formula  system  theory  remark  infrared band strength per cell for out-of-plane polarisation [km/mol]
α-cristobalite SiO$_2$(101) with a single-silanol density of 4.9 nm⁻²  band of the bend of OH bonded to Si (mixed with the motion of the slab's own bonds; Si-O stretch of OH bonded to Si; 2 modes per cell) at the reacting site before the step O-H* + Hf(NEtMe)4 → O-Hf(NEtMe)3* + HNEtMe, in-plane cell area of 1.6 nm²  rev-vdW-DF2  not checked against measurements  11